Calculated properties

Calculations on the recoil ejection of AlF from the surface of rearranged form of amorphous Al2O3 with OH, then modified (OH replaced by F: 5.4 per nm²) (kick along the outward normal to the group AlF as a whole with ligands that it shared with its neighbours, which has 3 Al-O and 1 F-Al bonds to the surface and whose Al lies 2.24 Å below the highest atom, 1.11 nm² cell at 0 K) with r2SCAN (remark: not checked against measurements; a learned potential made the glass) yield a frozen-fragment dissociation energy for loss of neutral AlF of 11.47 eV.
Calculations on the recoil ejection of Cl from the surface of surface of amorphous HfO₂, initially bare, with 0.8 HCl per nm² added (outward normal impulse on an outermost chlorine atom bound to 1 surface hafnium atom, 1.19 nm² simulation cell at 0 K) with PBEsol on r2SCAN geometries (remark: not checked against measurements; a learned potential made the glass) yield a rigid dissociation energy for loss of neutral Cl (no atoms relaxed) of 5.64 eV.